Simulation summary

Task: estimate the ωB97M-V//ωB97X-D3(BJ) result for the gas-phase dissociative electron attachment e⁻ + GaH3(PH3) → GaH2(PH3)⁻ + H (remark: not checked against measurements).
Answer: minimum energy thermochemically required for the reaction at 0 K 2.44 eV